{"compound": "Sr2MgGe2O7 melilite", "method": "MPB, on r²SCAN with the gap of HSE06", "minimum wavelength for anomalous GVD in a waveguide [nm]": 661}
{"compound": "Zr9Mo4Co", "space_group": "P63/mmc", "method": "r²SCAN, from the Fermi surface", "direction-averaged plasma frequency [eV]": 1.96}